DFT results

We ran DFT-PBEsol on orthorhombic MgHg2SSe2 (Cmc2_1, No. 36) and found that its calculated minimum direct band gap is 0.332 eV.
We ran DFT-PBEsol on orthorhombic Sn2F3Cl (Cmcm, No. 63) and found that its me* is 0.62 m_0.
We ran AM05 on trigonal W2V4C5Si (P3m1, No. 156) and found that its calculated band gap is 0.00 eV.
We ran DFT-r2SCAN on RbInSe (Cmcm) (+2% uniaxial strain along [010]) and found that its total energy per atom referenced to zero strain is 1.660 meV atom⁻¹ and its uniaxial stress (+ tensile, − compressive) is 0.758 GPa.